First-principles data

r²SCAN with spin-orbit coupling run on ScRuSi (P-62m) finished: average spin splitting at the Fermi level (r2SCAN) = 20 meV
DFT (r2SCAN) run on NaPd2In (I4/mmm) finished: atomic volume = 17.1 Å³ per atom
r²SCAN+rVV10 run on NH4AgMoS4 (I-4) finished: ΔEf = -0.42 eV per atom
DFT (r2SCAN) run on W2B7 (P-3m1) finished: atomic volume = 8.5 Å³ per atom